We ran HSEsol on GeSnTe2 (#160) and found that its net magnetization is 0.00 μB/atom.

When Ba3Al4O9 (P-1) is calculated with DFT (r2SCAN), the net magnetization is 0.00 μB/atom.

We ran r2SCAN+U on FeMg2O6Sb (#146) and found that its net magnetization is 0.00 μB/atom.

When ferroelectric lithium niobate is calculated with hybrid DFT (HSE06), the net magnetization is 0.00 μB/atom.

When AuLaO (#166) is calculated with optB86b-vdW, the net magnetization is 0.00 μB/atom.

We ran r2SCAN+rVV10 on Cs2Pt (cesium platinide) (#194) and found that its net magnetization is 0.00 μB/atom.

We ran r2SCAN+rVV10 on AlB2-type vanadium diboride and found that its net magnetization is 0.00 μB/atom.

We ran HSEsol on Ge4Te5Zn (#156) and found that its net magnetization is 0.00 μB/atom.

When Ni3PdSi4 (#6) is calculated with DFT (r2SCAN), the net magnetization is 0.00 μB/atom.

When Mg9Y (#187) is calculated with DFT (r2SCAN), the net magnetization is 0.00 μB/atom.

When MoS6W2 (#156) is calculated with r2SCAN+rVV10, the net magnetization is 0.00 μB/atom.

When CuTiO3 (copper titanate) (#9) is calculated with r2SCAN+U, the net magnetization is 0.00 μB/atom.

When Li2Mg2Zr2Ir2Sn3 (P-3m1) is calculated with r2SCANh, the net magnetization is 0.00 μB/atom.

When C2Ca2Tc (#62) is calculated with DFT-PBEsol, the net magnetization is 0.00 μB/atom.

We ran DFT (r2SCAN) on Al2Au2Y (#129) and found that its net magnetization is 0.00 μB/atom.

We ran DFT (r2SCAN) on CTi2Tl MAX phase and found that its net magnetization is 0.00 μB/atom.